DFT results

Calculations on B2Cu2O6Sr (I-42m) with r²SCAN yield a formation energy from the elements of -2.10 eV per atom.
With r²SCAN+rVV10, we obtain for GaSeBr (Pnma) a formation energy from the elements of -0.83 eV per atom.